First-principles data

Formula; Space group; System; Functional; Result; lab value
ZnHgTe₂; R-3m; -; SCAN; "density of states within about 0.2 eV of the Fermi level 0.585 states/eV per atom; mean Fermi velocity 6.472 10⁵ m/s"; -
GaInSb₂; Cm; chemically ordered, R3m; DFT (r2SCAN); volume 32.1 Å³/atom; -
wurtzite AlP; P6₃mc; -; DFT (PBEsol); "lowest optical phonon at the zone centre (negative if imaginary) 97.85 cm⁻¹; mean electronic relative permittivity 8.409"; AlP (F-43m): electronic permittivity 7.54
SnZrS₄; -; freestanding sheet; hybrid DFT (HSE06); ionization potential 7.17 eV; -
tetragonal PbTiO3; P4mm; at 16 GPa; DFT (r2SCAN); "lattice constant a 3.842 Å; lattice constant c 3.871 Å; density 8.809 g/cm³; mean distance to the nearest neighbour 2.028 Å; shortest distance from O to its first shell of neighbours 1.845 Å; longest distance from O to its first shell of neighbours 1.926 Å"; "PbTiO3 (P4mm) at ambient pressure: density 7.9 g/cm³ (single crystal); PbTiO3 (tetragonal perovskite, P4mm) at ambient pressure: a = 3.896, c = 4.144 Å (298 K)"
NiCoV₂Si₂; R3m; -; PET-OMat-S (machine-learned potential); "shear modulus (Hill average) 93.34 GPa; Young's modulus (Hill average) 238.7 GPa; elastic constant C11 308.5 GPa; elastic constant C12 119.5 GPa; elastic constant C13 112.7 GPa; elastic constant C33 310.9 GPa"; -
ZnGa2S4; R-3m; -; PBE+D3(BJ); volume 20.1 Å³/atom; -
NbTaY₂O₈; P2; uniaxial strain ∥ [010]: +3%, transverse dimensions constant; SevenNet-0 (machine-learned potential); "energy relative to the unstrained cell 4.099 meV/atom; uniaxial stress, positive in tension 3.093 GPa"; -